Calculated properties

In3Al2PSb4 (C2) (-3% biaxial strain in the (001) plane) was studied in GW (G₀W₀@r2SCAN), where its calculated Eg (direct) equals 1.446 eV.